DFT results

formula  system  method  remark  result
4H-SiC  O_C-H_i associate, 4H polytype, charge +1, C1 symmetry  PBEsol at r²SCAN's lattice  the structure may be metastable in r2SCAN  smallest bond length r(H–Si) at the defect centre 1.529 Å; mean O–Si distance (defect O to 2 Si neighbours) 1.775 Å
Si  Sb_Si-H_i associate, charge 0, C3v symmetry  DFT (r2SCAN)  -  H-Si bond distance at the defect in the 64-site cell with one k-point 1.557 Å; net μ_spin 0 Bohr magnetons